Computed values

ordered Zn0.5Hg0.5Te (R3m, rhombohedral) was studied in HSEsol, where its theoretical Eg equals 0.57 eV.
Within HSEsol, cubic SrSnO3 (Pm-3m) is found to have a theoretical Eg of 3.11 eV. Measurements on SrSnO3 (Pnma) find a band gap of 3.93 eV.
Within PBE+D3, Cd3F2Cl4 (I4/mmm, tetragonal) is found to have a theoretical Eg of 2.48 eV.
Within DFT-PBE, the Au-Cd compound Au3Cd2 (C2/m, monoclinic) is found to have a theoretical Eg of 0.00 eV.
the yttrium scandium tantalum oxide YScTa2O8 (P2, monoclinic) was studied in DFT-r2SCAN, where its theoretical Eg equals 4.67 eV.
ordered Mg0.25Zn0.75S0.25Se0.25Te0.5 (Pm, monoclinic) was studied in AM05, where its theoretical Eg equals 1.13 eV.
the sodium tin oxide Na4SnO3 (Cc, monoclinic) was studied in PBE0@PBE, where its theoretical Eg equals 3.38 eV.
Within BLYP, the (11-20) surface of ordered In0.4Ga0.4Al0.2Sb (R3m, rhombohedral) (t_film = 4.5 Å) is found to have a theoretical Eg of 1.19 eV.